HSE06+D3(BJ) predicts that monoclinic V₂Pt₃Se₅Te₅ in Cm, monoclinic has a maximum site-projected spin moment of 1.492 Bohr magnetons.
PBEsol predicts that a (110) film of AuBi (about 10 Å thick) has a cell parameter a of 4.126 Å, a b of 5.836 Å, an average nearest-neighbor distance ⟨dNN⟩ of 2.848 Å and a vertical height h between the lowest and highest atoms of 8.171 Å.
r2SCAN gives Sr2Te5Se in Cmm2 a hole effective mass mh* harmonically averaged over directions of 1.045 m_e, a 50th-percentile optical transition energy of 3.123 eV and an energy of mixing ΔE_mix (reference states: SrTe₃ and SrSe₃, both in space group P-421m) of 31.51 meV atom⁻¹.
PBEsol gives the (0001) face of rhombohedral MnCo₃ intermetallic in R-3m, rhombohedral (15.8 Å film) (remark: doubtful) a N(E) within ~0.2 eV of EF of 1.440 states/eV per atom and a degree of spin polarisation around EF of 32.11 %.